Simulation summary

crystal  case  theory  remark  I-Si bond length in the transition state (breaking bond) [Å]  ν‡ (magnitude of the imaginary frequency, fixed slab) [cm-1]  q_ads(TS), net Bader charge [e]  zero-point energy correction to the forward activation energy [eV]
surface reaction SiH₂I₂* → SiH₂I* + I* on silicon-terminated tetragonal MoSi₂(112) precovered with 2.4 (CH₃)₃CN/nm²  surface cell area 1.65 nm²  rev-vdW-DF2  -  2.58  63  -0.21  -0.05
reaction SiH2I2* → SiH2I* + I* on Si-terminated MnP-type RhSi(011) (axes b < a < c) precovered with 4.4 CH2CHCH2 per nm²  surface cell area 1.58 nm²  rev-vdW-DF2  the layer rearranges into a higher form than its reference, and a lower one may exist; a lower path may have been missed; the saddle is mainly another motion than the bond's breaking  2.55  47  -0.09  -0.06